Formula & Symmetry & System & Theory & Remark & Result \\
\hline
Nb$_3$Zr$_2$W$_3$ & Immm, no. 71 & - & PET-MAD-S 1.6 (machine-learned potential) & - & lowest ω$_{opt}$(Γ) (< 0 if imaginary) 69.62 cm⁻¹ \\
Al2GaN2As & I4mm & - & LAK & - & density of states N(E) averaged over approximately E$_F$ ± 0.2 eV 0.176 states/eV per atom \\
γ′-tetracobalt nitride & - & +2% [001] uniaxial strain, lateral dimensions fixed & MS-PBEl & - & total magnetic moment per atom 1.29 μ_B/atom \\
Cs2K4I5Br & Amm2 & +1.8% shear strain between [001] and [010] & HSE06 & - & calculated minimum vertical band gap 4.779 eV; direction-averaged hole mass m$_h$ (harmonic mean) 1.209 m_e; E(ε) − E(0) 0.118 meV/atom; τ$_{shear}$ 0.054 GPa \\
BaGaO$_3$ & Pm$\bar{3}$m, no. 221 & - & r2SCAN & - & enthalpy of formation -2.17 eV/atom \\
chalcopyrite silver aluminium sulfide & - & (100) biaxial strain, ε = -1% & PBEsol & - & E(ε) − E(0) 0.938 meV/atom; average in-plane stress (tensile positive) -0.668 GPa \\
Ta4TiNbFe2 & P4/mmm & - & PBEsol & - & mean atomic volume 15.5 Å³ per atom \\
Zr$_3$Pt$_2$NiSi$_3$ & P3m1, no. 156 & in the Ti$_3$Pt$_2$NiSi$_3$ lattice & PBEsol & - & Debye temperature from elastic constants 409.1 K \\
In$_2$Ga$_2$Sn$_3$ & P$\bar{1}$, no. 2 & - & PET-MAD-S 1.6 (machine-learned potential) & doubtful: it relaxed to a cell whose proportions differ from the given one's by over 8% & mean atomic volume 25.6 Å³ per atom \\
Hg5Se4Te & P3m1 & -1.5% uniaxial strain along [0001], other dimensions held & BEEF-vdW & - & calculated band gap 0.00 eV \\
Cu$_3$Fe$_7$Ni$_2$Pd$_2$ & P4mm, no. 99 & - & r2SCAN & doubtful: it includes the strain energy of another functional's geometry & enthalpy of formation 0.03 eV/atom \\
Ta$_6$O & C2/m, no. 12 & under an applied pressure of 6 GPa & PET-MAD-S 1.6 (machine-learned potential) & - & mean atomic volume 15.8 Å³ per atom \\